First-principles data

Within DFT-r2SCAN, aluminate sodalite Al₆Cd₄O₁₂S is found to have an average Bader volume per Cd atom of 18.9 Å³, an average Bader volume per Al atom of 3.5 Å³, an average Bader volume per O atom of 18.0 Å³ and an average Bader volume per S atom of 33.5 Å³.
BaSr2Ag (Cmcm) was studied in DFT-r2SCAN, where its average Bader volume per Ba atom equals 44.0 Å³, its average Bader volume per Sr atom equals 40.6 Å³ and its average Bader volume per Ag atom equals 58.2 Å³.
Within r2SCAN+rVV10, monoclinic AgRuSb₆ (C2/m) is found to have an average Bader volume per Ru atom of 19.8 Å³, an average Bader volume per Ag atom of 20.8 Å³ and an average Bader volume per Sb atom of 28.3 Å³.
orthorhombic IrPV (Pnma) was studied in DFT-r2SCAN, where its average Bader volume per V atom equals 9.9 Å³, its average Bader volume per Ir atom equals 17.2 Å³ and its average Bader volume per P atom equals 13.5 Å³.
Within r2SCAN+rVV10, triclinic C₈H₅N₅ (P-1) is found to have an average Bader volume per C atom of 8.8 Å³, an average Bader volume per H atom of 5.5 Å³ and an average Bader volume per N atom of 19.0 Å³.
orthorhombic CsO₈S₂Sb (P2₁2₁2₁) was studied in DFT-r2SCAN, where its average Bader volume per Cs atom equals 35.7 Å³, its average Bader volume per Sb atom equals 17.8 Å³, its average Bader volume per S atom equals 3.6 Å³ and its average Bader volume per O atom equals 15.9 Å³.
tetragonal LaZn₂Zr (P4/mmm) was studied in DFT-r2SCAN, where its average Bader volume per La atom equals 24.9 Å³, its average Bader volume per Zr atom equals 17.5 Å³ and its average Bader volume per Zn atom equals 22.6 Å³.
monoclinic GaInSn₃ (P2₁/m) was studied in DFT-r2SCAN, where its average Bader volume per In atom equals 27.1 Å³, its average Bader volume per Ga atom equals 21.0 Å³ and its average Bader volume per Sn atom equals 28.7 Å³.
Eu3NpO7 (P-1) was studied in DFT-r2SCAN, where its average Bader volume per Eu atom equals 16.2 Å³, its average Bader volume per Np atom equals 14.4 Å³ and its average Bader volume per O atom equals 14.6 Å³.
Within DFT-r2SCAN, tetragonal CuLaP₂Pd (I-4m2) is found to have an average Bader volume per La atom of 20.1 Å³, an average Bader volume per Pd atom of 17.2 Å³, an average Bader volume per Cu atom of 12.4 Å³ and an average Bader volume per P atom of 17.9 Å³.
Within DFT-r2SCAN, tetragonal FePd₅S (P4/mmm) is found to have an average Bader volume per Fe atom of 10.9 Å³, an average Bader volume per Pd atom of 15.9 Å³ and an average Bader volume per S atom of 14.2 Å³.
Within r2SCAN+rVV10, C32H24N2O8Rh2 (C2/m) is found to have an average Bader volume per N atom of 11.9 Å³, an average Bader volume per H atom of 6.7 Å³, an average Bader volume per Rh atom of 12.9 Å³, an average Bader volume per C atom of 10.8 Å³ and an average Bader volume per O atom of 14.9 Å³.
Within DFT-r2SCAN, tetragonal Au₄GaLa₂Sn₃ (P-4m2) is found to have an average Bader volume per La atom of 24.1 Å³, an average Bader volume per Au atom of 25.9 Å³, an average Bader volume per Ga atom of 17.7 Å³ and an average Bader volume per Sn atom of 21.8 Å³.
trigonal Br₆InNaNp (P-31c) was studied in r2SCAN+U, where its average Bader volume per Na atom equals 9.8 Å³, its average Bader volume per In atom equals 32.2 Å³, its average Bader volume per Np atom equals 19.7 Å³ and its average Bader volume per Br atom equals 43.1 Å³.
alpha-Ga₄GeO₈ (C2/m) was studied in DFT-r2SCAN, where its average Bader volume per Ga atom equals 7.8 Å³, its average Bader volume per Ge atom equals 6.3 Å³ and its average Bader volume per O atom equals 12.9 Å³.
Within DFT-r2SCAN, double perovskite Ba₂O₆RuYb is found to have an average Bader volume per Ba atom of 22.1 Å³, an average Bader volume per Yb atom of 11.5 Å³, an average Bader volume per Ru atom of 9.6 Å³ and an average Bader volume per O atom of 12.9 Å³.
PdCuAg2 (Pmma) was studied in DFT-r2SCAN, where its average Bader volume per Pd atom equals 16.4 Å³, its average Bader volume per Cu atom equals 12.1 Å³ and its average Bader volume per Ag atom equals 16.3 Å³.
orthorhombic In₂PtY (Cmcm) was studied in DFT-r2SCAN, where its average Bader volume per Y atom equals 16.6 Å³, its average Bader volume per Pt atom equals 26.8 Å³ and its average Bader volume per In atom equals 22.3 Å³.
hexagonal LaP₃O₉·3H₂O (P-6) was studied in DFT-r2SCAN, where its average Bader volume per La atom equals 17.5 Å³, its average Bader volume per H atom equals 2.1 Å³, its average Bader volume per P atom equals 2.9 Å³ and its average Bader volume per O atom equals 16.3 Å³.
hexagonal Cu₅Si (P-62m) was studied in DFT-r2SCAN, where its average Bader volume per Cu atom equals 11.2 Å³ and its average Bader volume per Si atom equals 13.1 Å³.
orthorhombic CuNSr (Pnma) was studied in DFT-r2SCAN, where its average Bader volume per Sr atom equals 18.6 Å³, its average Bader volume per Cu atom equals 18.7 Å³ and its average Bader volume per N atom equals 15.9 Å³.
Within DFT-r2SCAN, cubic As₄Cu₃La₃ (I-43d) is found to have an average Bader volume per La atom of 20.9 Å³, an average Bader volume per Cu atom of 14.3 Å³ and an average Bader volume per As atom of 26.2 Å³.
Within r2SCAN+rVV10, rhombohedral AcCsSSe (R3m) is found to have an average Bader volume per Cs atom of 39.5 Å³, an average Bader volume per Ac atom of 25.6 Å³, an average Bader volume per Se atom of 41.3 Å³ and an average Bader volume per S atom of 38.4 Å³.
cubic AuMg₃N (Pm-3m) was studied in DFT-r2SCAN, where its average Bader volume per Mg atom equals 5.7 Å³, its average Bader volume per Au atom equals 39.5 Å³ and its average Bader volume per N atom equals 19.3 Å³.